Simulation summary

Calculations on Ta_4 on clean TiN(100) (without surface reaction) with PBEsol (remark: the same calculation in r2SCAN+rVV10 missed its lab check) yield an energy of the heaped or upright form less the flat-lying form of 3.04 eV.